PBE0-D4//rev-vdW-DF2 predicts that solid La(thd)3(bipy) (molecular crystal, space group P-1, 2 formula units per primitive cell, hypothetical packing copied from the Dy analogue) (remark: the same calculation in rev-vdW-DF2 missed its lab check on differences between like compounds; melting and decomposition are ignored; this method overstates metal-organics' vapor pressures, on average over tenfold; a very soft mode may overstate the entropy and pressure) has a log10 of the vapor pressure in Pa at 25 °C of -7.7, a log10 of the vapor pressure in Pa at 175 °C of 2.9, a log10 of the vapor pressure in Pa at 225 °C of 4.9, a log10 of the vapor pressure in Pa at 275 °C of 6.6 and a solid–vapour equilibrium temperature at 1 Torr of 433 K. HSE06 predicts that an O vacancy near the amorphous SiO2/β-Ga2O3(010) interface (5.3 Å into the β-Ga2O3 from interface 1, at a site bonded to 3 Ga) (remark: one site in one model) has a net spin polarization N↑ − N↓ in charge state +1 of 1 μ_B, a smallest Ga-Ga interatomic distance across the vacant site (charge state +1) of 3.26 Å and a peak single-atom spin from Hirshfeld population analysis, on Ga, in the +1 charge state of 0.40 μ_B.